freestanding HfO2 membrane with (001) faces and 6 cation layers, derived from the tetragonal P42/nmc polymorph, Miller indices refer to a 3.6 × 3.6 × 5.2 Å cell, 2 O per 25 Å² cell on each surface replaced by 2 F each by HSE06 on r2SCAN+rVV10 geometries (remark: not checked against measurements; it may have no barrier to the lower form; only metastable) => surface energy γ (mean of both faces, relative to the crystal and free HF and H2O at 0 K) -0.79 J m-2, ΔE vs. bulk m-phase (P21/c) and free HF and H2O at 0 K -53.4 meV per cation, ΔE per O → 2 F exchange vs. the bare slab (HF in, H2O out, negative if favorable) -1.679 eV, vacuum-level difference ΔE_vac between the two sides (absolute value) 0.00 eV, ΔIP vs. bare film (bulk VBM reference, mean of both surfaces) 0.49 eV